Compound  Method  Remark  Electron injection barrier [eV]  Hole injection barrier [eV]
Tm in contact with InAs(110)  r²SCAN with HSE06 band edges  this method failed a lab check: a barrier's change between two contacts on one III–V crystal; this method failed a lab check: a barrier's change between two nitrides or other such compounds on Si or Ge; 4f levels left out  -0.46  0.71